DFT results

## CsCrSe2 (space group #166), (11-20) surface plane, 9.6 Å thick film
DFT-PBEsol results
net spin moment: 0.8 Bohr magnetons per atom